Computed values

Calculations on the reaction Zr* + 4 F* + NH3(g) → ZrF4(NH3)(g) at the added Zr atom (originally bonded to 6 F) on (100) surface of β-ZrF4 with one ZrF4 unit added (in-plane supercell area: 1.54 nm2) with r2SCAN+rVV10 (remark: not checked against measurements) yield an overall reaction energy per atom removed of 0.98 eV.